Relaxed structures from a DFT study of Ge on Zr's site next to interstitial O in ZrO2 (P21/c)

They can include metastable forms, forms that only their symmetry keeps from distorting, and reference structures, such as a clean host or a free molecule. Many lattices were held, and may come from another functional. Learned potentials proposed many of the starting structures, and made any amorphous part.

A supercell with the defect (1 Ge, 97 O and 47 Zr atoms, charge +1, net moment 1 μB), relaxed in HSE06:
145
Lattice="-4.2917 -10.4497 -5.2508 4.2917 -10.4497 5.2508 -11.1685 5.2249 5.2802" pbc="T T T"
Ge -3.466 -10.643 -3.326
O -4.835 -9.31 -2.892
O -4.498 -6.648 -2.522
O -4.491 -11.86 -2.404
O -2.616 -14.767 -1.828
O -2.726 -9.793 -1.763
O -7.756 -9.517 -1.827
O -2.623 -4.342 -1.8
Zr -6.111 -10.669 -1.476
Zr -6.042 -5.475 -1.528
Zr -3.768 -8.108 -1.16
Zr -8.974 -8.035 -1.077
Zr -3.802 -13.339 -1.012
O -2.065 -7.002 -0.865
O -2.132 -17.331 -0.759
O -7.27 -6.926 -0.759
O -2.09 -12.212 -0.719
O -7.279 -12.145 -0.733
O -12.439 -6.879 -0.709
O -0.295 -19.396 -0.36
O -5.377 -9.161 -0.169
O -5.38 -14.424 -0.083
O -0.22 -14.392 -0.116
O -10.538 -9.151 -0.1
O -0.239 -9.185 -0.119
O -5.377 -3.95 -0.122
O -10.553 -3.911 -0.078
O -0.22 -3.89 -0.114
O -4.911 -6.5 0.11
O -4.947 -11.723 0.175
O -10.094 -6.471 0.157
O 0.183 -1.059 0.359
O -3.037 -13.991 0.847
O -8.187 -8.747 0.806
O -3.048 -8.736 0.772
O -8.219 -3.486 0.821
O -3.056 -3.506 0.792
O -13.602 -4.134 0.871
Zr -1.283 -18.123 1.058
Zr -6.496 -12.85 1.145
Zr -1.328 -12.853 1.14
Zr -11.662 -7.616 1.134
Zr -6.48 -7.607 1.102
Zr -1.349 -7.617 1.099
Zr -6.489 -2.379 1.114
Zr -1.376 -2.392 1.128
Zr -11.482 -2.276 1.169
Zr 0.938 -15.442 1.516
Zr -9.396 -10.207 1.538
Zr -4.237 -10.228 1.532
Zr 0.913 -10.217 1.539
Zr -9.401 -4.991 1.548
Zr -4.258 -5.005 1.518
Zr 0.895 -4.997 1.534
O -13.541 -3 1.536
Zr -4.241 0.231 1.534
Zr -4.23 -15.495 1.568
O -2.539 -6.12 1.817
O -7.674 -0.863 1.848
O -2.528 -16.613 1.858
O -7.728 -11.388 1.907
O -2.537 -11.349 1.858
O -7.703 -6.123 1.852
O -2.562 -0.935 1.903
O -12.975 -6.25 1.981
O -0.631 -14.355 2.514
O -5.803 -14.339 2.539
O -10.957 -9.1 2.527
O -5.816 -9.117 2.5
O -0.667 -9.098 2.505
O -11.001 -3.855 2.531
O -5.818 -3.88 2.498
O -0.666 -3.89 2.525
O -5.797 1.354 2.519
O -10.53 -11.772 2.736
O -5.369 -17.007 2.781
O -5.372 -11.796 2.784
O -0.198 -11.791 2.764
O -10.558 -6.553 2.774
O -5.366 -6.564 2.757
O -0.213 -6.561 2.756
O -10.451 -1.308 2.778
O -5.356 -1.335 2.764
O -8.634 -14.72 3.431
O -3.478 -9.536 3.423
O 1.662 -9.529 3.408
O -8.656 -4.325 3.439
O -3.476 -4.311 3.405
O -8.601 0.968 3.426
O -3.467 -14.794 3.451
O -8.642 -9.562 3.458
Zr -1.768 -10.657 3.739
Zr -6.934 -5.439 3.74
Zr -1.781 -5.441 3.73
Zr -6.909 -0.205 3.738
Zr -6.941 -15.863 3.756
Zr -6.938 -10.679 3.76
Zr -12.092 -10.65 3.765
Zr -12.062 -5.489 3.821
Zr -12.068 -0.176 3.763
Zr -9.886 -13.217 4.033
Zr -4.65 -13.291 4.156
Zr 0.482 -13.276 4.163
Zr -9.825 -8.052 4.185
Zr -4.685 -8.053 4.156
Zr 0.473 -8.039 4.163
Zr -9.84 -2.83 4.182
Zr -4.679 -2.838 4.152
Zr -9.803 2.409 4.19
O -2.955 -12.164 4.47
O 2.232 -12.154 4.483
O -8.129 -6.925 4.492
O -2.983 -6.913 4.479
O -8.136 -1.689 4.464
O -8.123 -12.215 4.578
O -6.245 -9.161 5.146
O -1.085 -9.169 5.142
O -6.243 -3.94 5.104
O -10.895 -11.681 5.383
O -5.739 -11.669 5.393
O -0.624 -11.71 5.387
O -10.931 -6.495 5.421
O -5.8 -6.485 5.415
O -0.639 -6.505 5.394
O -10.959 -1.24 5.401
O -5.795 -1.245 5.381
O 1.278 -8.769 6.03
O -3.897 -8.713 6.04
O -3.906 -3.53 6.041
O -9.079 -8.69 6.089
O -9.077 -3.493 6.052
O -9.053 1.694 6.057
Zr -7.375 -2.366 6.334
Zr -7.364 -7.581 6.406
Zr -2.199 -7.599 6.369
Zr -5.076 -10.165 6.796
Zr -5.104 -4.996 6.782
O -8.425 -11.194 7.089
O -8.537 -6.085 7.132
O -3.412 -6.133 7.141
O -8.568 -0.895 7.122
O -6.652 -3.858 7.684
O -6.648 -9.067 7.794
O -6.23 -6.526 8.11
Zr -7.782 -5.372 9.054
